{"formula": "substrate-free HfO2 film 4 cation layers thick, cut parallel to the (110) plane of the tetragonal P42/nmc crystal", "case": "indices for (a, b, c) = (3.6, 3.6, 5.2) Å, 2 H2O(ads) per 26 Å² on each side", "xc": "r2SCAN on r2SCAN+rVV10 geometries", "remark": "not checked against measurements", "excess energy over the bulk monoclinic (P21/c) polymorph and free H2O molecules at 0 K [meV per cation]": 32.4, "energy of the parent bulk crystal relative to the bulk monoclinic (P21/c) phase [meV per cation]": 147.5}
{"formula": "Pca2_1 ZrO2 (100) slab in vacuum (6 cation layers)", "case": "c-axis polarization, 4 H2O added to each side of the slab, in-plane cell area 26 Å²", "xc": "r2SCAN+rVV10", "remark": "not checked against measurements", "excess energy over the bulk monoclinic (P21/c) polymorph and free H2O molecules at 0 K [meV per cation]": -248.2, "energy of the parent bulk crystal relative to the bulk monoclinic (P21/c) phase [meV per cation]": 34.8}
{"formula": "slab model of the monoclinic Hf0.5Zr0.5O2 (-111) surface (P21/c, free-standing, 5 cation layers)", "case": "Hf and Zr on alternating planes, each surface covered with 3 H2O per 44 Å² cell", "xc": "r2SCAN+rVV10", "remark": "not checked against measurements", "excess energy over the bulk monoclinic (P21/c) polymorph and free H2O molecules at 0 K [meV per cation]": -19.9}